Simulation summary

At the PET-MAD-S 1.6 (machine-learned potential) level, InHClF in Pmmm shows an energy of mixing from InHF2 and InHCl2 in the P4/mmm structure of -3.046 meV/atom.